{"compound": "V4WFe", "space_group": "P4/mmm, no. 123", "method": "r2SCAN with spin–orbit coupling", "magnetic anisotropy constant [MJ/m³]": 0.42, "magnetic anisotropy energy [meV per magnetic atom]": 0.071}
{"compound": "GdCu2ScO2Se2", "space_group": "P4mm, no. 99", "method": "r2SCAN with spin–orbit coupling", "magnetic anisotropy constant [MJ/m³]": 0.16, "magnetic anisotropy energy [meV per magnetic atom]": 0.13}
{"compound": "Cu2FeInS4", "space_group": "I-42m", "method": "r2SCAN with spin–orbit coupling", "magnetic anisotropy constant [MJ/m³]": 0.024, "magnetic anisotropy energy [meV per magnetic atom]": 0.023}
{"compound": "Ni5Ir3", "space_group": "Cmmm, no. 65", "method": "r2SCAN with spin–orbit coupling", "magnetic anisotropy constant [MJ/m³]": 6.08, "magnetic anisotropy energy [meV per magnetic atom]": 1.2, "magnetic anisotropy field [T]": 46, "magnetic hardness parameter": 8.26, "bound on the energy product [kJ/m³]": 22}